Computed values

formula	space group	case	functional	remark	result
SnGaBaH(11-20) surface	No. 156	4.5 Å thick film	GGA-PBEsol	-	valence band maximum below the vacuum level 3.7 eV
Mg2Rh	P-62m	Li substituting for Mg (12-fold site), 1 in 18	r²SCAN	-	substitutional energy 0.4 eV
GeC2N4	No. 224	-	GGA-PBEsol	doubtful: the cell is unstable against strain in DFT	elastic constant C11 86.09 GPa; elastic constant C12 100.4 GPa; elastic constant C44 -18.96 GPa
Sc3RuGa2Al2Zn	Amm2	-	r²SCAN	-	formation enthalpy -0.7 eV per atom
TlLa2NaSeS3	No. 6	-	HSE06	-	m_e* 0.79 m_e
Ga5Mo	No. 15	Zn on the Ga site (ZnGa) (10-fold site), 1 of 30 replaced	optPBE-vdW	doubtful: it includes the strain energy of another functional's geometry	substitutional energy -0.1 eV
Cu3YP2(11-20) surface	No. 164	5.9 Å thick film	HSE06	doubtful	theoretical smallest direct gap 0.288 eV
Ni4Co2FeMn	No. 123	Ir on the Co site (IrCo) (next to 4 Mn and 8 Ni), 1 of 8 replaced	r²SCAN	doubtful: the cell isn't fully relaxed	substitutional energy -0.2 eV
orthorhombic gallium sesquiselenide	-	neutral Se vacancy defect (VSe) (3-fold site), 45-atom host supercell, Se-rich regime	PET-OMat-S (machine-learned potential)	-	E_f 2.7 eV
Rh8Co	I4/mmm	(001) surface, 7.5 Å film	HSE06	not the ground state; doubtful: it includes the strain energy of another functional's geometry	γ_surf 2.2 J/m2
ZnMg5(110) surface	No. 123	8.9 Å thick film	r²SCAN	-	density of electronic states g(E) within roughly 0.2 eV on either side of the Fermi level 0.373 states/eV per atom
Ac2GeI2	R-3m	As substituting for Ge, 1 in 7	HLE16	doubtful: the moment doesn't fit the electron count, so bands are partly filled on this k-mesh	theoretical largest gap near E_F 0.886 eV; theoretical E_LUMO − E_HOMO 0.000 eV
Sn4GeS4Se	Cm	neutral S vacancy (site 2 of 4), 30-atom cell, from the pure elements	OFR2	doubtful: it includes the strain energy of another functional's geometry	E_f 2.0 eV
SrSnF6	Fm-3m	(001) surface, 17.5 Å film	GGA-PBEsol	-	γ_surf 0.3 J/m2
Cd6HgSe7	R3m	Zn substituting for Cd (site 4 of 6), 1 in 18	LDA	doubtful: it includes the strain energy of another functional's geometry	substitutional energy -0.2 eV
antimony monophosphide (SbP)	No. 2	neutral antisite P on the Sb sublattice (PSb), periodic cell with 36 atoms	r2SCAN+rVV10	doubtful: the cells may differ in a second way, such as a distortion that only some of them made, so their differences needn't come from the stated change	density of electronic states g(E) within roughly 0.4 eV on either side of the Fermi level 0.140 states/eV per atom
AlAg3Au4	No. 123	-	HSE06	-	theoretical band-gap energy 0.0 eV
vanadium aluminium carbide MAX phase	No. 194	S on the C site (S_C), 1 of 8 replaced	HISS	-	density of electronic states g(E) within roughly 0.4 eV on either side of the Fermi level 0.373 states/eV per atom
ScMnGe	I4/mmm	(001) surface, 20.1 Å film	LDA	-	work function Φ 3.6 eV
ordered In0.375Ga0.625As	No. 160	neutral As vacancy defect (VAs) (site 6 of 8), 48-atom cell, μ_i = μ_i(pure element)	r²SCAN	doubtful: the cells may differ in a second way, such as a distortion that only some of them made, so their differences needn't come from the stated change	E_f 3.5 eV
SnGeSe4	C2/c	sheet, 2 layers	rVV10	doubtful: the gap is so narrow that the bands may be crossed or inverted	theoretical band-gap energy 0.1 eV
Cu2ErSi2(100) surface	No. 139	7.8 Å thick film	GGA-PBEsol	doubtful	density of electronic states g(E) within roughly 0.2 eV on either side of the Fermi level 1.715 states/eV per atom
L10 FeNi	-	Ga on the Fe site (GaFe), 1 of 16 replaced	SevenNet-l3i5 (machine-learned potential)	-	substitutional energy -0.5 eV
NiAu3As8	R-3	neutral Au vacancy, 24-atom cell, from the pure elements	HSE06	doubtful: it includes the strain energy of another functional's geometry	E_f 1.4 eV